Q: What does HSE06 give for InBi2Se4 [Pbam, #55] (remark: doubtful: it includes the strain energy of another functional's geometry)?
A: The energy of formation is -0.33 eV/atom.

Q: What does r2SCAN give for NbCo7 [Fm-3m, #225]?
A: The energy of formation is 0.06 eV/atom.

Task: estimate the r2SCAN+D4 result for C14H10B2Cl4O4 [P-1, #2].
Answer: energy of formation -0.52 eV/atom

Q: What does TPSS give for SnSeTe [I2_12_12_1, #24] (remark: doubtful: it includes the strain energy of another functional's geometry)?
A: The energy of formation is -0.21 eV/atom.

Task: estimate the AM05 result for Li2LaSi2 [P4/mmm, #123].
Answer: energy of formation -0.42 eV/atom

Task: estimate the MACE-MPA-0 (machine-learned potential) result for RuW3Ni2Ag2Al8 [Fmmm, #69].
Answer: energy of formation -0.17 eV/atom

Task: estimate the PET-MAD-S 1.6 (machine-learned potential) result for ScPt2Zn [Fm-3m].
Answer: energy of formation -1.00 eV/atom

Q: What does LDA give for Mg3HgSe2Te2 [Amm2, #38] (remark: doubtful: it includes the strain energy of another functional's geometry)?
A: The energy of formation is -0.80 eV/atom.

Task: estimate the rSCAN result for MgLa3Mn [Pm-3m].
Answer: energy of formation 0.17 eV/atom

Q: What does r2SCAN give for HgBeP [P6_3/mmc, #194]?
A: The energy of formation is 0.09 eV/atom.

Q: What does PBEsol give for Cs2AuBi [Cmcm, #63]?
A: The energy of formation is -0.42 eV/atom.

Q: What does rev-vdW-DF2 give for Hf2STe3 [C2/m]?
A: The energy of formation is -1.02 eV/atom.